DFT results

[RPBE ΔSCF on r2SCAN+rVV10 geometries] Ir(111) (clean surface), Ni atom (in C3NiO3; bonded to 3 C, and to 3 Ir of the surface) of the adsorbed product of the step Ni(CO)4 → Ni(CO)3* + CO*, adsorption density 0.98 nm⁻² (remark: not checked against measurements; the product may have lower forms; less sure for a transition metal in a compound): work-function-corrected Ni 2p3/2 binding energy shift vs. Ni with 4 bonded C neighbours in Ni(CO)4 vapour (Φ of the adsorbate-free surface added) = -3.32 eV
[PBEsol ΔSCF on r2SCAN+rVV10 geometries] pristine NiSi(010) in the Pnma setting with b as the smallest lattice parameter, surface Ni atom (bonded to 5 Si, and to Ti of the adsorbate; 0.1 Å below the adsorbate-free surface's top heavy atom) beside reacted TiBr4 (split into Br3Ti (on Ni and Si) and Br (on Si)), adsorption density 0.89 nm⁻² (remark: its lab check passed, but had no case like this; the thin slab distorts; the surface is metastable, as it has a lower form; other products may be lower): Ni 2p3/2 core-level shift with respect to the substrate line = -0.28 eV